Calculated properties

NpH3 (P-3m1), neutral V_{H} (site 1 of 3), 48-atom cell; PBEsol+D3(BJ)-ATM; density of states within about 0.4 eV of the Fermi energy 1.101 states/eV per atom; net magnetic moment of the simulation cell (spin only) 0.000 μB; maximum atom-resolved spin moment 2.796 μB